YCuTe2 in P3m1 by r2SCAN+rVV10 => volume 28 Å³ per atom
KMnOCl2 in P4/mmm by r2SCAN+U+rVV10 => volume 19 Å³ per atom
Ce3PbB in Pm-3m by DFT-r2SCAN => net moment 0.6 μB per atom
Li3Mn2OsO6 in C2/m by r2SCAN+U => largest atomic moment 4.16 μB, magnetisation 0.69 T, lead of parallel spins over the best other order -71 meV per magnetic atom
triclinic TcVAcSrO6 in P-1 by DFT-r2SCAN => energy of formation -2.9 eV per atom
rhombohedral YTlS2 in R-3m by HSE06, on the structure from r2SCAN+rVV10, of the electrons alone, at long wavelengths => refractive index in HSE06 2.519, birefringence in HSE06 0.128
tetragonal Sc2Sb in P4/nmm by DFT-PBE => net moment 0.1 μB per atom
monoclinic C4O2S4 in P21/c by r2SCAN+D4 => energy of formation -0.1 eV per atom